DFT results

monoclinic Na2MnTiS4 (P2/m) by HSE => theoretical minimum vertical gap between the valence and conduction bands 0.53 eV, density ρ 3.03 g/cm³, signed distance to the hull of all other phases (positive above) 21 meV/atom
cubic Na3OI (Pm-3m) by HSE => theoretical minimum vertical gap between the valence and conduction bands 3.48 eV
orthorhombic Cu(AsF6)F (Imma) by r2SCAN+U => theoretical minimum vertical gap between the valence and conduction bands 3.42 eV
tetragonal Ba5OS4 (I4) by HSE => theoretical minimum vertical gap between the valence and conduction bands 3.34 eV
tetragonal MgAl2GeN4 (I-42m) by HSE => theoretical minimum vertical gap between the valence and conduction bands 4.73 eV, density ρ 3.90 g/cm³, signed distance to the hull of all other phases (positive above) 41 meV/atom
trigonal Ge2Sb2Se5 (P-3m1) by HSE => theoretical minimum vertical gap between the valence and conduction bands 0.46 eV
monoclinic NaFeF4 (P2_1/c) by r2SCAN+U => theoretical minimum vertical gap between the valence and conduction bands 3.82 eV
rhombohedral Cs2B12I12 (R-3) by HSE => theoretical minimum vertical gap between the valence and conduction bands 2.84 eV
orthorhombic Sr2PF (Pmmn) by HSE => theoretical minimum vertical gap between the valence and conduction bands 1.60 eV
trigonal BaCa2P2 (P-3m1) by HSE => theoretical minimum vertical gap between the valence and conduction bands 2.25 eV
monoclinic AgPSe3 (C2/m) by HSE => theoretical minimum vertical gap between the valence and conduction bands 1.78 eV, theoretical energy gap including spin-orbit interaction 1.55 eV
orthorhombic SrMgH4 (Cmc2_1) by HSE => theoretical minimum vertical gap between the valence and conduction bands 4.25 eV, theoretical energy gap including spin-orbit interaction 3.69 eV
cubic ZrPdSn (F-43m) by HSE => theoretical minimum vertical gap between the valence and conduction bands 1.45 eV
triclinic V3O5 (P-1) by r2SCAN+U => theoretical minimum vertical gap between the valence and conduction bands 0.59 eV [experiment: V3O5 (semiconducting low-temperature phase, P2/c): optical gap = 0.62 eV (single crystal, 296 K, direct-transition plot, approximate, reflectance)]
hexagonal Ba3Sb2P (P-62m) by HSE => theoretical minimum vertical gap between the valence and conduction bands 1.27 eV
monoclinic Sr2Sc2O5 (C2/m) by HSE => theoretical minimum vertical gap between the valence and conduction bands 5.29 eV